First-principles data

PBE0-D3(BJ)//ωB97X-D3(BJ) run on gas-phase abstraction Co(Me-amd)2 + H → Co(CH3NC(CH2)NCH3)(Me-amd) + H2, Me-amd: N,N'-dimethylacetamidinate (remark: the same calculation in ωB97M-V missed its lab check on transition metals' reaction enthalpies; a ground state's spin is unsure) finished: enthalpy change from reactants to products at 298 K = -20.6 kJ/mol
HSE run on normal Si-Si bond near the SiO2/Si0.25Ge0.75(001) interface (relaxed Si0.25Ge0.75), 0.7 Å into the Si0.25Ge0.75 from interface 2, total charge 0, reaction: Si-Si + NH3 → Si-NH2 + H-Si (remark: one path at one site in one model; an end point may not be fully relaxed; the path dips below its start; not checked against measurements) finished: initial-state energy, EIS, with the lone neutral site and NH3 in the gas phase as the energy zero = 0.77 eV
HSE06//r²SCAN+rVV10 run on 4H-SiC(11-20) with 1.9 Br per nm² adsorbed onto the initially bare surface, reaction 1/2 Br2(g) → Br(surface), 1.07 nm² cell (remark: r2SCAN+rVV10 missed its lab check on metals) finished: mean energy of reaction for building up this coverage from zero = -1.69 eV
ωB97X-D3(BJ) run on encounter complex in the gas-phase protolytic reaction of Ga(CH3)F2 with HF yielding GaF3 and CH4, singlet finished: gallium–carbon distance for the bond that the reaction cleaves = 1.93 Å, Mayer bond order of the Ga–C bond broken in the reaction = 1.11, hydrogen–fluorine distance for the bond that the reaction cleaves = 0.97 Å, Mayer bond order of the H–F bond broken in the reaction = 0.84, Ga-F bond distance (bond that forms during the reaction) = 2.21 Å, Ga-F MBO (bond formed on reaction) = 0.27
RPBE on r²SCAN geometries run on initially bare TiN(100), after 5.6 exchanges per nm² of N for O, one impact of a neutral 25 eV Ar atom, incident along the normal, on a line that passes 1.02 Å from O at the top and 1.35 Å from Ti 0.2 Å below the top, slab at 0 K (remark: not checked against measurements; one trajectory, not a mean) finished: total-energy difference, final state (relaxed slab, departed species at rest) minus initial state (undisturbed slab, free projectile) = 1.42 eV
rev-vdW-DF2 on r²SCAN+rVV10 geometries run on amorphous-phase Na2Si2O5, reaction Na-O + NH3 → Na-NH2 + H-O of one molecule with one Na-O bond, at one 2.27 Å bond picked for a low transition state, with the attacked Na bonded to 4 O, and the leaving O to 1 Si and 3 Na at angles of 88°, 120° and 139° to the bond (remark: the same calculation in r2SCAN+rVV10 missed its lab check on reaction energies; a learned potential made the glass; other bonds change too; the search is unsure in glasses with a metal; includes a lasting rearrangement of the glass) finished: ΔrE relative to the infinitely separated molecule and glass, negative if exoergic = 0.37 eV
HISS + one-dimensional multiphonon theory with HSE06 coupling run on zinc-blende GaAs (space group F-43m), N on As's site next to interstitial H, net spin 0 μB at charge +1 and 1 μB at charge 0 (remark: such values missed their lab check badly, and real capture can be far faster) finished: σp (direct multiphonon, 300 K, q = 0) = 1.8e-19 cm²
rev-vdW-DF2//r²SCAN+rVV10 run on fluorinated α-Al2O3(0001), with 15.3 F per nm², ligand transfer F* + BI3 → I* + BFI2, which hands I to a top Al atom (originally bonded to 3 O and 3 F), 1.37 nm² cell (remark: not checked against measurements; a surface atom is also pulled from its site) finished: energy of reaction from the isolated reactants to the adsorbed products, without desorption = 1.49 eV
RPBE run on fcc Ni, vacancy-mediated Ta diffusion on the Ni sublattice, path: the lowest for long-range travel (remark: this method missed its lab check) finished: migration volume (positive if pressure raises the barrier) = 2.1 Å³, rate of change of the diffusion barrier with equibiaxial tensile strain in the (111) plane, lowest value over orientations = -46 meV/%, strain derivative of the migration barrier for biaxial strain in the (111) plane (tensile positive), maximum over orientations = -22 meV/%, lowest (signed) strain coefficient of the migration energy among orientations, under uniaxial tension along [100] = -84 meV/%, largest (most positive) strain coefficient of the migration energy among orientations, under uniaxial tension along [100] = 46 meV/%
r²SCAN+rVV10 run on wz-AlN:Zn,Ti with 16.7% Zn and 16.7% Ti as percentages of all cation sites, (0001) film at -2% biaxial strain, one quasi-random Al32Zn8Ti8N48 cell, uniform polarization reversal through the layered hexagonal structure (remark: not checked against measurements) finished: ferroelectric switching energy barrier = 480.9 meV per formula unit, ΔE between final and initial polarization states, E_final − E_initial, with dopants kept on their original sites = -2.2 meV per formula unit, half the switched polarization along c = 138.8 μC/cm2
r²SCAN run on Ru (space group P63/mmc), interstitial O paired with Mn substituting for Ru, 96-site supercell finished: Mn–O interatomic distance (most energetically favourable geometry identified) = 1.77 Å
RPBE ΔSCF on r²SCAN+rVV10 geometries run on bare Ta(110), surface Ta atom (bonded to H and 10 Ta; level with the adsorbate-free surface's top heavy atom; one of 2 alike) beside reacted iPrOH (split into C3H7O (on Ta) and H (on Ta)), coverage 0.81 per nm² (remark: other products may be lower) finished: Ta 4f7/2 core-level binding energy (CLBE, Fermi-level reference, aligned to one measured peak) = 21.99 eV, tantalum 4f7/2 core-electron binding energy shift (ΔCEBE) from the same level in the substrate = 0.42 eV